- ScHfSb (P4/nmm), (101) surface, ending in Sb over Hf: r²SCAN work function φ 4.23 eV
- Ba3Te2O9 (P63/mmc), N on O's site, site 6h at 0.86 0.71 0.25: r2SCAN with HSE06 band edges (+/0) defect level above the top of the valence band 0.78 eV, (+/0) defect level below the bottom of the conduction band 3.71 eV, (0/-) defect level above the top of the valence band 2.29 eV, (0/-) defect level below the bottom of the conduction band 2.20 eV
- AgZnPS4 (Pna21), Al on Zn's site: r2SCAN with HSE06 band edges (remark: further charges may be stable) emission bandwidth at 300 K for hole capture by a center of charge -1 0.45 eV
- GaIrS(011) slab (Pmn2_1), terminated by half a plane of S over Ga and Ir, from the bulk band edges: HSE06 electron affinity (EA) 4.75 eV
- tetragonal SiS2 (I-42d), interstitial Si: r2SCAN with HSE06 band edges (4+/3+) defect level above the top of the valence band 0.27 eV, (4+/3+) defect level below the bottom of the conduction band 3.93 eV, (3+/2+) defect level above the top of the valence band 0.29 eV, (3+/2+) defect level below the bottom of the conduction band 3.91 eV, (2+/0) defect level above the top of the valence band 2.07 eV, (2+/0) defect level below the bottom of the conduction band 2.13 eV
- Mg2GaSbN4 (Pmn2_1), substitutional Li impurity at the Mg site: r2SCAN with HSE06 band edges (remark: further charges may be stable) no-phonon line energy for electron trapping by the defect in charge state 0 1.65 eV, lattice relaxation energy for electron capture by the 0 charge state 0.51 eV, average phonon energy ⟨ħω⟩ for electron trapping at a defect of charge 0 57 meV, lower bound on the Huang–Rhys factor S for electron capture in charge state 0 8.9, classical energy barrier to non-radiative electron capture by the defect in charge state 0 0.64 eV, peak photon energy emitted if electron capture by the 0 charge state is radiative 1.14 eV
- K2NiF4-type Sr2FeO4, neutral vacant Sr site, at the Sr-rich extreme: r2SCAN+U formation enthalpy 7.90 eV
- LaBiO4 (C2/c), vacant La site: r2SCAN with HSE06 band edges (remark: further charges may be stable) (3+/+) defect level above the top of the valence band 1.23 eV, (3+/+) defect level below the bottom of the conduction band 1.23 eV, (+/-) defect level above the top of the valence band 1.39 eV, (+/-) defect level below the bottom of the conduction band 1.06 eV, (-/3-) defect level above the top of the valence band 2.33 eV, (-/3-) defect level below the bottom of the conduction band 0.13 eV
- polar orthorhombic hafnium oxide, migration of the Sc_Hf–Va_Hf pair, net charge -5: r²SCAN (remark: The guest and the vacancy have formal charges of one sign, so they may repel, and be kept together only by the definition; The r2SCAN search in 96 sites also met a path whose top is at only about 2.2 eV; this method missed its lab check) migration barrier along [0 0 1] 2.68 eV
- Sr3AlP3 (Cmce), substitutional Li impurity at the Sr site, at (0, 0.17, 0.15), Wyckoff 8f: r2SCAN+rVV10 with HSE06 band edges (remark: further charges may be stable) emission linewidth at 300 K for electron capture by the 0 charge state 0.32 eV
- HgCdO2 (C2/m), interstitial Cd: HSE06 (remark: further charges may be stable; The perfect crystal gains by a distortion that a defect or a carrier set off in the larger supercell, so it is probably unstable at 0 K, and these numbers are for the undistorted form) (2+/+) defect level above the top of the valence band 1.27 eV, (2+/+) defect level below the bottom of the conduction band 0.71 eV, (+/0) defect level above the top of the valence band 1.42 eV, (+/0) defect level below the bottom of the conduction band 0.56 eV
- zinc pyroarsenate (C2/c), substitutional Eu impurity at the Zn site, at (0.16, 0.32, 0.17), Wyckoff 8f: r2SCAN with HSE06 band edges emission bandwidth at 300 K for hole capture by a center of charge 0 0.48 eV
- Cd2Sn2SbP3 (C2), substitutional Nb impurity at the Sn site: r2SCAN+rVV10 with HSE06 band edges (+/0) defect level above the top of the valence band 0.42 eV, (+/0) defect level below the bottom of the conduction band 0.39 eV
- Sr3Ga4O9 (P-1), Sr on Ga's site, site 2i at 0.25 0.75 0.44, in the growth that favours it most: r2SCAN with HSE06 band edges formation energy at the VBM for charge state +3 0.13 eV, formation energy at the VBM for charge state +2 0.07 eV, formation energy at the VBM for charge state +1 1.08 eV, formation energy at the VBM for charge state 0 2.36 eV, formation energy at the VBM for charge state -1 4.38 eV
- ZrRhZn (Cmcm), (010) surface, ending in 2 Zn over Rh and, on the other side, ending in Rh over Zr: r²SCAN average surface energy 1.74 J/m^2, isotropic part of the mean tensile surface stress 1.8 N/m
- SnSbTe3 (P21/m): r2SCAN+rVV10 minimum Sb–Te interatomic distance 2.95 Å, minimum Sn–Te interatomic distance 2.99 Å